First-principles data

LAK predicts that tetragonal Ti2Ag (I4/mmm) (on the lattice of Ti2Cd) has a density of states within about 0.2 eV of the Fermi energy of 0.878 states/eV per atom and a mean magnitude of the group velocity on the Fermi surface of 3.060 10⁵ m/s.
MS2 predicts that orthorhombic MoW2 (Immm) has a density of states within about 0.2 eV of the Fermi energy of 0.729 states/eV per atom and a mean magnitude of the group velocity on the Fermi surface of 6.741 10⁵ m/s.
DFT-PBEsol predicts that tetragonal ZrGeSb (P4/nmm) has a density of states within about 0.2 eV of the Fermi energy of 0.327 states/eV per atom, an isotropically averaged Drude plasma energy of 4.377 eV, an ab-plane unscreened plasma frequency of 5.105 eV, a free-carrier plasma energy in the c direction of 2.313 eV, an orientationally averaged ρλ figure of merit of 18.35 10⁻¹⁶ Ω m² and a resistivity–mean free path product in the basal plane of 13.55 10⁻¹⁶ Ω m².
DFT-PBEsol gives CaGa (Cmcm) a density of states within about 0.2 eV of the Fermi energy of 0.489 states/eV per atom, a mean magnitude of the group velocity on the Fermi surface of 5.284 10⁵ m/s, an isotropically averaged Drude plasma energy of 4.218 eV and an orientationally averaged ρλ figure of merit of 17.93 10⁻¹⁶ Ω m².